hexagonal AlB₂ (P6/mmm); LDA; average volume per atom: 8 Å3/atom
tetragonal LaCoCd₅ (P4/mmm); GGA-PBEsol; average volume per atom: 23 Å3/atom